Computed values

DFT-PBEsol gives GeTe (R3m) (polar rhombohedral structure, in uniaxial strain normal to (0001), lateral lattice held) a true tensile stress at 1.2% strain of 0.63 GPa, a true tensile stress at 3% strain of 1.46 GPa, a true tensile stress at 6% strain of 2.47 GPa, a true tensile stress at 9% strain of 3.12 GPa, a true tensile stress at 12% strain of 3.47 GPa and a true tensile stress at 13.5% strain of 3.62 GPa.
HSE06 on r2SCAN geometries gives an O atom (bonded to 1 In, 2 Ga and 1 Zn; 3.22 Å from the defect) at an O vacancy holding one H (charge +1; as H on metal; the missing O was bonded to 1 In and 2 Ga; nearest metals Ga at 1.7 Å, In at 2.7 Å, Ga at 2.9 Å, Ga at 3.0 Å and Zn at 3.1 Å) in amorphous In-Ga-Zn oxide (In:Ga:Zn = 1:2:1) (remark: such values missed their lab check; a learned potential made the glass) an oxygen-17 quadrupolar coupling C_Q of 1.91 MHz.
r2SCAN+rVV10 predicts that the etch step (*N)(*O)2SiF + HF(g) + NH3(g) → (*N)(*O)SiF2 + *OH + NH3(g) (HF breaking the Si-O back bond, with NH3 as the proton's relay) on amorphous Si2N2O with 1.7 NH2, 3.4 OH and 3.4 NH per nm² (at the Si that starts bonded to F at 1.59, O at 1.62, O at 1.62 and N at 1.70 Å, whose 1.62 Å bond breaks, 1.18 nm² cell) (remark: its edge-sharing tetrahedra may be unusually reactive; one patch of a glass that a learned potential made; one site of one small amorphous model; the surface is metastable, as it has a lower form) has a vacuum-aligned highest occupied level of the product slab, free of gaseous products of -6.10 eV, a slab LUMO energy vs. vacuum after reaction, with any gas-phase product removed of -1.58 eV and a Δμ⊥ per cell (outward positive, post-step minus pre-step surface, any gas product gone) of -0.04 e Å.
r2SCAN-D4/SMD//B3LYP-D4 with 12 explicit outer waters gives the reduction [WOF5(OH)]²⁻ + e⁻ = [WOF5(OH)]³⁻ in aqueous solution (remark: the method's mean absolute error on like measurements is 0.30 V) an E°_red (vs. SHE) of -1.42 V.
hybrid DFT (HSE06) predicts that the complex formed by Ge incorporated on the Zr sublattice and Sr incorporated on the Zr sublattice in monoclinic ZrO2 (P21/c) (charge -1, spin 1/2, about C1 symmetry, nucleus: O with 3 Zr at 2.05 to 2.18 Å, 2.72 Å from the atom with the most spin) (remark: this charge is never the stable one) has a ¹⁷O isotropic hyperfine coupling constant of -2.55 MHz, an anisotropic ¹⁷O hyperfine coupling constant b (A∥ = a + 2b) of -2.53 MHz, a spin-up minus spin-down electron count in the atom's Voronoi cell of 0.013 electrons and a spin-up minus spin-down p occupation in the atom's PAW sphere of 0.012 electrons.
DD-PBE0 on HSE06 geometries predicts that the Sn–vacancy pair in cubic diamond (C) (charge +1, spin 1/2, about C2h symmetry) has a total spin population on the C atoms of 1.00 electrons and a total spin population on the Sn atoms of 0.00 electrons.
r2SCAN+rVV10 predicts that the band of the bend of SiH bonded to three Si (2 modes per cell) beside the reacting site before the step H2O(g) → OH* + H* (at two bonded surface atoms (bare Si and bare Si)) on Si(110) with adsorbed H covering the rest of the surface (1.3 nm² cell) (remark: not checked against measurements) has an infrared intensity I⊥ (per cell, field perpendicular to the surface plane) of 1.2 km/mol.
r2SCAN+rVV10 on rev-vdW-DF2 geometries gives an ordered monolayer of the amine C12H27N (R-NH2 → RNH2*, R = dodecyl) on pristine (111) facet of Ir (5.24 molecules per nm², 1 per cell) (remark: this kind of calculation missed its lab check; such changes were mostly too negative) a work function difference (coated minus uncoated) of -3.76 eV.